Calculated properties

| crystal | space group | case | method | result |
|---|---|---|---|---|
| NaSrAs | P-62m, no. 189 | - | r²SCAN+rVV10 | magnetic moment 0.0 μB/atom |
| TbDy2Ru | Pnma | (100) surface | r2SCAN meta-GGA | surface energy 1.1 J/m2 |